TiCoNi2Al2 in Amm2, -1.6% uniaxial strain parallel to [010] by MACE-MPA-0 (machine-learned potential) → volume per atom 12.5 Å³ per atom
C15 ZrNi2 by r2SCAN meta-GGA → DOS within ~0.2 eV of E_F 0.924 states/eV per atom